DFT results

PET-OMAD-S (machine-learned potential) predicts that WC-type RuB (+1.6% uniaxial deformation along [11-20]) has a total energy per atom referenced to zero strain of 2.917 meV per atom and a σ (uniaxial, tension positive) of 5.556 GPa.
DFT-r2SCAN predicts that GaVO4 (space group Cmcm) (+1.5% uniaxial deformation along [100]) has a total energy per atom referenced to zero strain of 1.630 meV per atom and a σ (uniaxial, tension positive) of 3.106 GPa.
SOGGA predicts that AgCuInGaSe4 (space group I-4) ((100)-plane biaxial strain: +3%, cell clamped out of plane) has a total energy per atom referenced to zero strain of 16.57 meV per atom and an average in-plane stress (σxx + σyy)/2 (tensile > 0) of 3.529 GPa.
PET-OMat-S+D3(BJ) (machine-learned potential) gives kyanite (Al2SiO5) (space group P-1) ((100) biaxial strain, ε = -3.6%) a total energy per atom referenced to zero strain of 32.49 meV per atom and an average in-plane stress (σxx + σyy)/2 (tensile > 0) of -16.33 GPa.
DFT-PBEsol predicts that 87R-SiC (-0.75% uniaxial deformation along [1-100]) has a total energy per atom referenced to zero strain of 0.847 meV per atom and a σ (uniaxial, tension positive) of -3.503 GPa.
PET-OMat-S (machine-learned potential) predicts that RbFeCl3 (space group Pm-3m) (-0.75% uniaxial deformation along [001]) has a total energy per atom referenced to zero strain of 0.131 meV per atom and a σ (uniaxial, tension positive) of -0.231 GPa.
DFT-r2SCAN gives La2Ni4ZnGa3 (space group P-4m2) (+1.2% uniaxial strain along [110]) (remark: doubtful) a total energy per atom referenced to zero strain of -0.130 meV per atom.
GFN1-xTB (tight binding) predicts that wurtzite GaAs (+5.4% shear deformation between [0001] and [1-100]) has a total energy per atom referenced to zero strain of 5.275 meV per atom and a shearing stress of 1.319 GPa.
SevenNet-l3i5 (machine-learned potential) gives TiCoNi2 (space group P4/mmm) ((001)-plane biaxial strain: +2%, cell clamped out of plane) a total energy per atom referenced to zero strain of 11.70 meV per atom and an average in-plane stress (σxx + σyy)/2 (tensile > 0) of 7.680 GPa.
DFT (LDA) gives RbBrCl2 (space group R-3m) (+2% biaxial strain in the (0001) plane) a total energy per atom referenced to zero strain of 3.320 meV per atom and an average in-plane stress (σxx + σyy)/2 (tensile > 0) of 0.885 GPa.
DFT-PBEsol gives ordered MgSe0.5S0.5 (space group P-4m2) (-2% uniaxial deformation along [100]) a total energy per atom referenced to zero strain of 1.501 meV per atom and a σ (uniaxial, tension positive) of -0.993 GPa.
optPBE-vdW gives C4H8I4Sn (space group P-421c) ((110) biaxial strain, ε = +0.5%) a total energy per atom referenced to zero strain of -0.015 meV per atom and an average in-plane stress (σxx + σyy)/2 (tensile > 0) of 0.092 GPa.
MACE-MPA-0+D3(BJ) (machine-learned potential) gives C2H6Cl5SeTa (space group Cmc21) (+1.12% shear strain between [001] and [100]) a total energy per atom referenced to zero strain of -0.002 meV per atom and a shearing stress of -0.014 GPa.
SevenNet-0 (machine-learned potential) gives BaMgIn3 (space group I-4m2) (+0.75% uniaxial strain along [100]) a total energy per atom referenced to zero strain of 0.177 meV per atom and a σ (uniaxial, tension positive) of 0.261 GPa.
DFT-r2SCAN predicts that PbHg3SSe3 (space group P3m1) ((0001) biaxial strain, ε = -3%) has a total energy per atom referenced to zero strain of 12.91 meV per atom and an average in-plane stress (σxx + σyy)/2 (tensile > 0) of -2.238 GPa.
MACE-MPA-0 (machine-learned potential) predicts that La4Co2ZnCd2 (space group Pm) ((001) biaxial strain, ε = +3%) has a total energy per atom referenced to zero strain of 9.862 meV per atom and an average in-plane stress (σxx + σyy)/2 (tensile > 0) of 1.988 GPa.